First-principles data

MgCaBaSbP (Cmc2₁) by r²SCAN+rVV10 → rms displacement along one axis at 298 K (Ba) 0.114 Å, rms displacement along one axis at 298 K (Ca) 0.107 Å, rms displacement along one axis at 298 K (Mg) 0.104 Å, rms displacement along one axis at 298 K (Sb) 0.096 Å, rms displacement along one axis at 298 K (P) 0.105 Å
Cu₇Si (Fm3̄m) by r2SCAN → rms displacement along one axis at 298 K (Cu) 0.082 Å, rms displacement along one axis at 298 K (Si) 0.083 Å
ZrCoBi (F-43m) by r2SCAN → rms displacement along one axis at 298 K (Zr) 0.067 Å, rms displacement along one axis at 298 K (Co) 0.069 Å, rms displacement along one axis at 298 K (Bi) 0.066 Å
Cu₄La₃P₄O₂ (I4/mmm) by r2SCAN → rms displacement along one axis at 298 K (La) 0.074 Å, rms displacement along one axis at 298 K (Cu) 0.115 Å, rms displacement along one axis at 298 K (P) 0.085 Å, rms displacement along one axis at 298 K (O) 0.081 Å
GaIn₃O₆ (R3̄) by r2SCAN → rms displacement along one axis at 298 K (In) 0.063 Å, rms displacement along one axis at 298 K (Ga) 0.063 Å, rms displacement along one axis at 298 K (O) 0.073 Å
apatite-type Sr₁₀P₆O₂₄S by r2SCAN → rms displacement along one axis at 298 K (Sr) 0.093 Å, rms displacement along one axis at 298 K (P) 0.078 Å, rms displacement along one axis at 298 K (O) 0.116 Å, rms displacement along one axis at 298 K (S) 0.098 Å
pyrope garnet Al₂Mg₃Si₃O₁₂ by r2SCAN → rms displacement along one axis at 298 K (Mg) 0.097 Å, rms displacement along one axis at 298 K (Al) 0.058 Å, rms displacement along one axis at 298 K (Si) 0.055 Å, rms displacement along one axis at 298 K (O) 0.071 Å
Mg14NiCoO16 (Pmmm) by r²SCAN+U → rms displacement along one axis at 298 K (Mg) 0.063 Å, rms displacement along one axis at 298 K (Ni) 0.058 Å, rms displacement along one axis at 298 K (Co) 0.059 Å, rms displacement along one axis at 298 K (O) 0.063 Å
Gd₂ZnS₂O₁₄Te₂ (P1̄) by r2SCAN → rms displacement along one axis at 298 K (Gd) 0.082 Å, rms displacement along one axis at 298 K (Zn) 0.093 Å, rms displacement along one axis at 298 K (Te) 0.085 Å, rms displacement along one axis at 298 K (S) 0.087 Å, rms displacement along one axis at 298 K (O) 0.111 Å
AgTeO4 (P21/c) by r2SCAN → rms displacement along one axis at 298 K (Ag) 0.077 Å, rms displacement along one axis at 298 K (Te) 0.056 Å, rms displacement along one axis at 298 K (O) 0.082 Å
Zn₂Ba₃P₄ (C2/m) by r²SCAN+rVV10 → rms displacement along one axis at 298 K (Ba) 0.098 Å, rms displacement along one axis at 298 K (Zn) 0.102 Å, rms displacement along one axis at 298 K (P) 0.097 Å
disodium phosphonate (P2₁/c) by r2SCAN → rms displacement along one axis at 298 K (Na) 0.128 Å, rms displacement along one axis at 298 K (H) 0.170 Å, rms displacement along one axis at 298 K (P) 0.096 Å, rms displacement along one axis at 298 K (O) 0.123 Å